Computed values

Calculations on CoNbAs (space group Pnma) with GGA-PBE yield a volume of 14.2 Å³/atom.
With GGA-PBE, we obtain for Ti2Ni (space group Fm-3m) a formation energy of 0.05 eV/atom. As measured, Ti2Ni (Fd-3m) has a formation enthalpy of -20 kcal/mol, or -0.289 eV/atom (298 K).
With WC, we obtain for ordered Sn0.5Ge0.5 (space group Pmna) a volume of 29.1 Å³/atom.
Calculations on B4 MgO (on the lattice of ZnO) with PET-OMat-S (machine-learned potential) yield a shear modulus (Hill average) of 55.14 GPa, a Young's modulus (Hill average) of 141.1 GPa, an elastic constant C11 of 189.1 GPa, an elastic constant C12 of 77.71 GPa, an elastic constant C13 of 66.21 GPa and an elastic constant C33 of 166.6 GPa. Measurements on MgO (periclase, Fm-3m) find a shear modulus of 131 GPa (298 K, VRH aggregate from single-crystal moduli). Measurements on unstrained MgO (cubic, Fm-3m) find a Young's modulus of 300 GPa (polycrystal, 293 K).